With LDA, we obtain for WMoY5S12 (C2) (remark: doubtful: it includes the strain energy of another functional's geometry) an energy of mixing from Y5Mo2S12 and Y5W2S12 in the C2/m structure of 0.086 meV/atom.